DFT results

With PBEsol on HSE06 geometries, we obtain for the B–Mn complex (B_Ga–Mn_Ga) in gallium nitride GaN (charge +2, spin 1, about Cs symmetry, nucleus: Ga with 4 N at 1.93 to 2.02 Å, 3.2 Å from the atom with the most spin, mean of 2 alike) (remark: the isotropic part lacks core polarization) a gallium-69 contact hyperfine constant of 21.1 MHz and a ⁶⁹Ga anisotropic hyperfine parameter b (A∥ = a + 2b) of 1.91 MHz.